DFT results

Q: What does PBEsol on HSE06 geometries give for a platinum interstitial defect (Pt_{i}) in wurtzite GaN (charge +3, spin 1/2, about C1 symmetry, nucleus: Ga with 4 N at 1.93 to 1.98 Å, 4.32 Å from the atom with the most spin) (remark: this charge is never the stable one; the isotropic part lacks core polarization)?
A: The isotropic ⁶⁹Ga hyperfine coupling a is 109 MHz and the axial ⁶⁹Ga hyperfine coupling b (A∥ = a + 2b) is 16.3 MHz.

Q: What does DD-PBE0 on HSE06 geometries give for a pair made of a gallium-on-arsenic antisite and a vacancy on the arsenic sublattice (GaAs–VAs) in zinc-blende GaAs (F-43m) (charge +2, spin 1/2, about Cs symmetry, nucleus: Ga with 1 Ga at 2.45 Å and 3 As at 2.47 to 2.50 Å, 2.45 Å from the atom with the most spin) (remark: probably depends on the cell's size; the isotropic part lacks core polarization)?
A: The isotropic ⁶⁹Ga hyperfine coupling a is -35.7 MHz and the axial ⁶⁹Ga hyperfine coupling b (A∥ = a + 2b) is 0.51 MHz.

Q: What does r²SCAN on HSE06 geometries give for Ga on Si's site next to interstitial Li in α-quartz SiO2 (P3221) (charge -1, spin 1/2, about C1 symmetry, nucleus: Ga with 4 O at 1.85 to 2.11 Å, part of the defect and with the most spin) (remark: this charge is never the stable one; the isotropic part lacks core polarization; in a test radical the isotropic part was over 25% off the all-electron value)?
A: The isotropic ⁶⁹Ga hyperfine coupling a is 4124 MHz and the axial ⁶⁹Ga hyperfine coupling b (A∥ = a + 2b) is 56.4 MHz.

Task: estimate the DD-PBE0 on HSE06 geometries result for strontium incorporated on the gallium sublattice (SrGa) in β-Ga2O3 (C2/m) (charge +2, spin 3/2, on the Ga site with 6 O at a mean 2.00 Å, about Cs symmetry, nucleus: Ga with 4 O at 1.81 to 1.88 Å, 1.88 Å from the atom with the most spin, mean of 2 alike) (remark: a lower, rearranged state exists; a state with opposed spins is lower; the ground state is unsure; the isotropic part lacks core polarization).
Answer: isotropic ⁶⁹Ga hyperfine coupling a -20.0 MHz and axial ⁶⁹Ga hyperfine coupling b (A∥ = a + 2b) 0.49 MHz

Q: What does HSE06 hybrid DFT give for niobium incorporated on the gallium sublattice (NbGa) in zinc-blende GaP (F-43m) (charge +1, spin 1/2, about D2d symmetry, nucleus: Ga with 4 P at 2.36 Å, 7.72 Å from the atom with the most spin, mean of 8 alike) (remark: the isotropic part lacks core polarization)?
A: The isotropic ⁶⁹Ga hyperfine coupling a is 3.10 MHz and the axial ⁶⁹Ga hyperfine coupling b (A∥ = a + 2b) is 0.20 MHz.

Task: estimate the DD-PBE0 on HSE06 geometries result for a pair made of gallium incorporated on the silicon sublattice and an oxygen interstitial defect (Ga_{Si}–O_{i}) in 4H-SiC (P63mc) (4H polytype, charge 0, spin 1/2, on the quasi-cubic site of Si, about Cs symmetry, nucleus: Ga with 3 C at 1.94 to 1.96 Å and 1 O at 2.01 Å, part of the defect, 2.45 Å from the atom with the most spin) (remark: rough, as it's sensitive to the k-mesh; the isotropic part lacks core polarization).
Answer: isotropic ⁶⁹Ga hyperfine coupling a -26.7 MHz and axial ⁶⁹Ga hyperfine coupling b (A∥ = a + 2b) 4.41 MHz